Simulation summary

a free-standing (001) film of 2 cation layers cut from polar orthorhombic (Pca21) Hf0.5Zr0.5O2, polar axis c, Hf and Zr in alternate planes, with 1 × (F⁻ added on the positive face and O replaced by F on the negative face) per 26 Å² cell; r²SCAN+rVV10 (remark: not checked against measurements; it may have no barrier to the lower form; only metastable; the k-mesh can miss a band edge); IE (positive polar face): 7.64 eV; ionization potential (IP) of the negative polar face: 7.61 eV; EA of the positively polarized surface: 3.44 eV; electron affinity (negative polarization face): 3.41 eV; theoretical E_g (counting any surface states): 4.20 eV
vacuum-separated ZrO2 (001) slab containing 12 cation layers and constructed from the monoclinic structure (space group P21/c), clean surface; one-shot HSE06 on r²SCAN+rVV10 orbitals and geometries (remark: not checked against measurements; the k-mesh can miss a band edge); ionization energy averaged over both surfaces: 8.07 eV; mean of the top- and bottom-surface EAs: 2.98 eV; theoretical E_g (counting any surface states): 5.10 eV
a free-standing (111) film of 8 cation layers cut from cubic P-43m HfO2, bare, held to its symmetry; r²SCAN+rVV10 (remark: the same calculation in HSE06 missed its lab check; keeps its phase only while its symmetry is held; the k-mesh can miss a band edge); ionization energy from the bulk VBM at the surface with the higher vacuum level: 7.71 eV; bulk-referenced ionization potential on the side with the lower vacuum level: 7.66 eV